First-principles data

TiIr2Al8 (space group Immm), substitutional Pb impurity at the Al site (next to 7 Al, 3 Ir and 1 Ti), 2.5% Pb substitution by rVV10 (remark: doubtful: the average over energy may be far from the value at the Fermi level itself, and can even change the other way) => density of states N(E) averaged over approximately E_F ± 0.4 eV 0.325 states/eV per atom